{"compound": "TaVGe2Si2", "space_group": "C2", "method": "SevenNet-0 (machine-learned potential)", "softest optical mode frequency at q = 0 (negative if unstable) [cm⁻¹]": 87.05}
{"compound": "AgSn3", "space_group": "Pm-3m", "method": "PET-MAD-S 1.6 (machine-learned potential)", "softest optical mode frequency at q = 0 (negative if unstable) [cm⁻¹]": -33.21}
{"compound": "ordered Cd0.75Zn0.25Se", "space_group": "P-43m", "system": "on the lattice of Cd3ZnS4", "method": "Stillinger-Weber (force field)", "softest optical mode frequency at q = 0 (negative if unstable) [cm⁻¹]": 102.7}
{"compound": "zinc(II) selenide (ZnSe)", "space_group": "P63mc", "system": "on the lattice of ZnS", "method": "Stillinger-Weber (force field)", "softest optical mode frequency at q = 0 (negative if unstable) [cm⁻¹]": 117.7}
{"compound": "rhombohedral antimony", "space_group": "R-3m", "method": "DFT-PBEsol", "softest optical mode frequency at q = 0 (negative if unstable) [cm⁻¹]": 88.42}
{"compound": "ordered Sn0.5Ge0.5O2", "system": "freestanding sheet, +1.6% uniaxial strain along a shortest lattice vector, other dimensions held", "method": "rigid-ion Morse (force field)", "softest optical mode frequency at q = 0 (negative if unstable) [cm⁻¹]": 122.7}
{"compound": "ordered Cd0.5Zn0.5O", "space_group": "P3m1", "system": "-2% biaxial strain in the (0001) plane", "method": "PET-OMat-S (machine-learned potential)", "softest optical mode frequency at q = 0 (negative if unstable) [cm⁻¹]": 66.58}
{"compound": "Cd2Ga3Al3", "space_group": "P-4m2", "method": "PET-MAD-S 1.6 (machine-learned potential)", "softest optical mode frequency at q = 0 (negative if unstable) [cm⁻¹]": 43.72}
{"compound": "ZnPb2SSe2", "space_group": "I-4m2", "method": "MACE-MPA-0 (machine-learned potential)", "softest optical mode frequency at q = 0 (negative if unstable) [cm⁻¹]": -32.38}
{"compound": "RbKSn2O3", "space_group": "R-3m", "system": "+1% biaxial strain in the (0001) plane", "method": "DFT-PBEsol", "softest optical mode frequency at q = 0 (negative if unstable) [cm⁻¹]": -34.27}
{"compound": "w-boron nitride", "space_group": "P63mc", "system": "+1% biaxial strain in the (10-10) plane", "method": "PET-OMat-S (machine-learned potential)", "softest optical mode frequency at q = 0 (negative if unstable) [cm⁻¹]": 454.1}
{"compound": "gallium sesquisulfide (Ga2S3)", "space_group": "R-3c", "system": "+3.6% biaxial strain in the (0001) plane", "method": "DFT-PBEsol", "softest optical mode frequency at q = 0 (negative if unstable) [cm⁻¹]": 80.46}